First-principles data

When RaInO6I (P312) (on the lattice of RaAlO6I) is calculated with r2SCAN+D4, the total (electronic + ionic) dielectric constant is 11. When delafossite PdCoO2 (R-3m, No. 166) (+1% [0001] uniaxial strain) is calculated with LAK, the DOS near EF (about ±0.2 eV) is 0.129 states/eV per atom. We ran HSE06 on Sc3In3ZrSe8 (R-3m) and found that its calculated smallest direct gap is 0.495 eV. We ran optB88-vdW on VFeRhPt (Pmmm, No. 47) (under uniaxial strain of +1% in the [001] direction, other dimensions fixed) (remark: doubtful) and found that its calculated E_gap is 0.0 eV. We ran PBEsol on HgZn4S5 (I-4) and found that its unit-cell edge length a is 8.614 Å, its c lattice constant is 5.463 Å, its calculated density is 5.100 g/cm³, its avg. NN distance rNN is 2.342 Å and its avg. distance from S to its 4 NNs is 2.364 Å. When CaCo3ZnAl (P2/m, No. 10) is calculated with PBEsol, the DOS near EF (about ±0.2 eV) is 1.078 states/eV per atom, the spin polarization around the Fermi energy is -54.82 %, the polycrystalline shear modulus in the Voigt-Reuss-Hill approximation is 59.36 GPa, the polycrystalline Young's modulus (Hill) is 150.9 GPa, the largest on-site spin moment is 1.226 μ_B and the Poisson's ratio (Voigt–Reuss–Hill average) is 0.272. We ran HISS on Cs4RbCuO2Te (P4/mmm, No. 123) (shear strain of +2.25% between the [110] and [001] directions) and found that its calculated E_gap is 2.5 eV. When CuHg2InSe4 (I-4, No. 82) is calculated with PBEsol, the lowest optical phonon frequency at Γ (imaginary shown as negative) is 29.13 1/cm. When Ti4ZrN4 (I4/m, No. 87) is calculated with PBEsol+DMFT, the max. long-lived d moment (PM state) is 0.078 μ_B, the maximum instantaneous local moment of a d shell is 1.462 μ_B and the quasiparticle mass renormalization is 1.129. When GeSe2 (I-42d) (+3% biaxial strain in the (110) plane) is calculated with PET-MAD-S 1.6 (machine-learned potential), the strain energy is 6.445 meV/atom and the mean in-plane normal stress in the tension-positive convention is 1.194 GPa. We ran PBEsol+DMFT on PtNiSe4 (C2/m, No. 12) (using the PtNiS4 cell parameters) and found that its max. long-lived d moment (PM state) is 0.075 μ_B, its maximum instantaneous local moment of a d shell is 0.966 μ_B and its quasiparticle mass renormalization is 1.079. We ran PET-MAD-S 1.6 (machine-learned potential) on MgAgCuIn (F-43m, No. 216) and found that its B0 is 81 GPa. When V4CuGa (Cmmm, No. 65) is calculated with HISS, the DOS near EF (about ±0.2 eV) is 0.673 states/eV per atom. When ScNbW4 (F-43m, No. 216) is calculated with mBEEF, the DOS near EF (about ±0.2 eV) is 0.387 states/eV per atom. When MnNiIrSn (Pmmm) is calculated with r²SCAN, the ΔHf is -0.3 eV/atom. When Ag3Al5 (Pmm2, No. 25) is calculated with PBEsol, the DOS near EF (about ±0.2 eV) is 0.299 states/eV per atom. We ran PBEsol on Cd3Zn4Se7 (R3m) and found that its lowest optical phonon frequency at Γ (imaginary shown as negative) is 21.38 1/cm. When MgAgAs-type TiPtGe (P = 6 GPa) is calculated with r²SCAN (remark: without LO-TO splitting), the top zone-centre optical mode is 266 1/cm. We ran r²SCAN on LaAgGa2Al (I-4m2, No. 119) and found that its DOS near EF (about ±0.2 eV) is 0.249 states/eV per atom, its polycrystalline shear modulus in the Voigt-Reuss-Hill approximation is 53.49 GPa, its polycrystalline Young's modulus (Hill) is 132.2 GPa, its second-order elastic constant C11 is 145.6 GPa, its second-order elastic constant C12 is 41.49 GPa and its second-order elastic constant C13 is 57.74 GPa. We ran optPBE-vdW on InGa3BAs5 (R3m, No. 160) (remark: doubtful: it includes the strain energy of another functional's geometry) and found that its ΔHf is -0.1 eV/atom. We ran SevenNet-l3i5+D3(BJ) (machine-learned potential) on AgGa4AlS8 (P-42m, No. 111) and found that its polycrystalline shear modulus in the Voigt-Reuss-Hill approximation is 21.31 GPa, its polycrystalline Young's modulus (Hill) is 54.71 GPa, its second-order elastic constant C11 is 67.00 GPa, its second-order elastic constant C12 is 43.19 GPa, its second-order elastic constant C13 is 29.15 GPa and its second-order elastic constant C33 is 51.29 GPa. When cubic LaAlO3 (Pm-3m, No. 221) is calculated with PBEsol, the ΔHf is -3.4 eV/atom. When La2Al2O6 (R-3c) is measured, the formation enthalpy is -3588 kJ/mol (298 K). When Sc2Bi3Sb3S12 (R3, No. 146) is calculated with LDA, the electron band mass is 0.57 m₀. We ran rSCAN on CsIrSe2 (R3m) (remark: doubtful: it includes the strain energy of another functional's geometry) and found that its ΔHf is -0.7 eV/atom. When Sc2NiAg (P4/mmm) is calculated with HSE06, the DOS near EF (about ±0.2 eV) is 0.566 states/eV per atom and the average band velocity magnitude at EF is 6.153 10⁵ m/s. When ordered In0.8Al0.2P0.2Sb0.8 (R3m, No. 160) is calculated with PET-OMAD-S (machine-learned potential), the lowest optical phonon frequency at Γ (imaginary shown as negative) is 27.60 1/cm. We ran PBEsol on LaSeF (R-3m, No. 166) and found that its mean atomic volume is 24 Å³ per atom. We ran vdW-DF-C09 on SrMg3O4 (Pm-3m, No. 221) and found that its ΔHf is -2.7 eV/atom. When ordered InAs0.25P0.75 (Cm, No. 8) is calculated with PET-OMat-S (machine-learned potential), the polycrystalline shear modulus in the Voigt-Reuss-Hill approximation is 29.43 GPa, the polycrystalline Young's modulus (Hill) is 74.84 GPa, the ω_max(Γ) of the simulation cell is 302.4 1/cm, the alloy formation enthalpy from the P63mc parent compounds InP and InAs is 5.779 meV/atom, the Poisson's ratio (Voigt–Reuss–Hill average) is 0.271 and the HV (empirical estimate) is 4.444 GPa. When YGaO2S (P4mm, No. 99) is calculated with HSE06, the B0 is 117 GPa. We ran SevenNet-l3i5 (machine-learned potential) on ZrNiCuSi2 (I-4m2, No. 119) (under uniaxial strain of +2.4% in the [100] direction, other dimensions fixed) (remark: without LO-TO splitting) and found that its top zone-centre optical mode is 480 1/cm. When MgScTiCSn (Pmmm, No. 47) (under uniaxial strain of +2.25% in the [010] direction, other dimensions fixed) is calculated with PBEsol (remark: without LO-TO splitting), the top zone-centre optical mode is 566 1/cm.